Calculated properties

Compound	Case	Functional	Remark	Result
α-cristobalite SiO2(101) with 4.9 single silanols per nm²	band of the Si-O stretch of OH bonded to Hf and Si (one mode per cell) at the reacting site after the step Hf-O-H* + SiMe3(NMe2) → Hf-O-SiMe3* + HNMe2 (earlier: HfCl4 binds at O-H and loses Cl as HCl, then H2O replaces the grafted group's Cl with OH, releasing HCl (three times)), 1.6 nm² cell	rev-vdW-DF2	such values missed their lab check in r2SCAN+rVV10; another conformer than in r2SCAN+rVV10; the product may have lower forms	harmonic wavenumber 824 cm-1
m-HfO2(001), aminated, with bridging NH2 and bridging OH densities of 3.8 and 3.8 per nm² respectively	band of the Hf-N stretch of NH bonded to two Hf and Mo (mixed with the antisymmetric Hf-O stretch of OH bonded to two Hf; bend of OH bonded to two Hf and Mo; one mode per cell) at the reacting site after the step N-H* + MoO2Cl2 → N-MoO2Cl* + HCl, lateral cell size 1.1 nm²	DFT-PBEsol	not checked against measurements; the product may have lower forms; less sure, as it couples to atoms that were held; rough, from few k-points	infrared intensity (per cell, summed over both in-plane directions) 140 km/mol